[vdW-DF-C09] tetragonal MnFe₂ZnN (P4/mmm), +2% (110) biaxial strain: density of states within about 0.2 eV of the Fermi level = 1.012 states/eV per atom, spin polarisation near the Fermi level = -38.78 %, largest spin moment on one atom = 2.903 μB